Simulation summary

| crystal | system | functional | remark | net growth per cycle (GPC) of Si at 200 °C [atoms/nm²] | net growth per cycle (GPC) of Ti at 200 °C [atoms/nm²] |
|---|---|---|---|---|---|
| TiBr4/purge/Si2H6/purge sequence for thermal TiSi2 ALD on C54-TiSi2(111) with Si termination | doses: 10 Pa for 2 s then 100 Pa for 10 s, with 5 s purges | a mean-field microkinetic model on r2SCAN+rVV10//rev-vdW-DF2 (worse than guessing on published processes) | this model missed its lab check; some by-products' volatility is assumed; saturation is unsure, as dense layers rebuild the surface; no growth of TiSi2; that may be false, as this functional puts deposition too far uphill; not yet steady | 0.00 | 0.00 |